α-cristobalite SiO2(101) with 4.9 single silanols per nm², reaction O-SiH(NMe2)2* + NH2 → O-SiH(NMe2)(NMeCH2)* + NH3 (hydrogen abstraction by a radical; following O-H* + SiH(NMe2)3 → O-SiH(NMe2)2* + HNMe2; the grafted Si is bonded to one O of the surface), 1.63 nm² cell by transition-state theory on HSE06-D3(BJ)//r²SCAN+rVV10 with a CCSD(T) cluster correction (remark: not checked against measurements; depends by tenths of an eV on whether the radical is hydrogen-bonded; depends on whether the radical takes a hydrogen bond) -> log10 of the reaction rate per free site (s⁻¹) from the gas phase at 1 Torr and 100 °C -0.8, log10 of the reaction rate per free site (s⁻¹) from the gas phase at 1 Torr and 200 °C 0.1, log10 of the reaction rate per free site (s⁻¹) from the gas phase at 1 Torr and 300 °C 0.6, log10 of the reaction rate per free site (s⁻¹) from the gas phase at 1 Torr and 400 °C 1.0, base-10 log of the elementary-step rate constant, in s⁻¹, from the adsorbed initial state at 100 °C 6.8, base-10 log of the elementary-step rate constant, in s⁻¹, from the adsorbed initial state at 200 °C 8.0